Simulation summary

At the RPBE//r2SCAN+rVV10 level, the reaction O-Co(iPr-amd)* + H2S → O-Co(SH)* + HiPr-amd (co-reactant's ligand exchange; following O-H* + Co(iPr-amd)2 → O-Co(iPr-amd)* + HiPr-amd; the grafted Co is bonded to one O and one OH of the surface; iPr-amd = N,N'-diisopropylacetamidinato) on α-cristobalite SiO2(101) with 4.9 single silanols per nm² (1.63 nm² cell) (remark: not checked against measurements; the reference surface isn't in its lowest form; the reference surface relaxed to a lower form) shows a pre-reaction adsorption energy, negative when bound of 0.04 eV, a reaction energy after desorption of the gaseous product, relative to the separated reactants of -0.62 eV, a reaction energy for the lowest-energy site found, between separated reactants and separated products of -0.56 eV, a reaction energy excluding product desorption (separated reactants to adsorbed products) of -0.65 eV and a desorption energy of the gas-phase product of 0.03 eV.